First-principles data

r2SCAN predicts that ordered Sc0.5In0.5N (C2/m) (ε_biax = +4.5% in the (001) plane) has an electron band mass of 0.17 mₑ.
LDA predicts that Ni8In2Se (P4/mmm) has a volume per atom of 12.2 Å³/atom.